Computed values

[r²SCAN+SOC] Mg2Pt (I4/mcm): volume = 18.7 Å³ per atom